Simulation summary

We ran rSCAN on trigonal WSnTe$_{4}$ (P3m1) (4.5 GPa) (remark: doubtful: the result may have an error that comes from the set-up or the analysis) and found that its electronic DOS in a window of about ±0.2 eV centered on the Fermi energy is 0.528 states/eV per atom.